DFT results

orthorhombic K$_2$La$_2$BiSb in Imm2, (1,1) superlattice; PBEsol; mean distance from Sb to its 9 nearest neighbours 3.483 Å